* Y8GeSe3S3 in R-3m, neutral S interstitial, 30-atom cell, from the pure elements: PET-MAD-S 1.6 (machine-learned potential) energy of formation -4.4 eV
* GeSi8C3 in Pmm2, neutral V_Si center (site 2 of 5), pure-element reservoirs, 48-atom supercell: TM (remark: doubtful: it includes the strain energy of another functional's geometry) energy of formation 1.1 eV
* TiNi3Si4 in Pmc2_1, neutral V_Si center (site 4 of 4), pure-element reservoirs, 32-atom supercell: GGA-PBEsol energy of formation 2.0 eV
* Ti2WCo9 in R3m, neutral Ti-on-Co antisite (site 2 of 3), 36-atom cell, from the pure elements: MS-PBEl (remark: doubtful: it includes the strain energy of another functional's geometry) energy of formation 0.2 eV
* CuAlTiS4 in Imma, neutral V_S center (next to 1 Al, 1 Cu and 2 Ti), pure-element reservoirs, 28-atom supercell: r²SCAN energy of formation 2.9 eV
* Zr2S3 in C2/m, neutral V_S center (site 2 of 2), supercell size: 30 atoms, chemical potential limit: S-rich: optB88-vdW (remark: doubtful: it includes the strain energy of another functional's geometry) energy of formation 4.1 eV
* Ca3NTe in Pm-3m, neutral N_i center, pure-element reservoirs, 40-atom supercell: MACE-MPA-0 (machine-learned potential) energy of formation -0.1 eV
* Pd5AuCu2 in I4/mmm, neutral C_i center, pure-element reservoirs, 32-atom supercell: PET-OMat-S (machine-learned potential) energy of formation 1.0 eV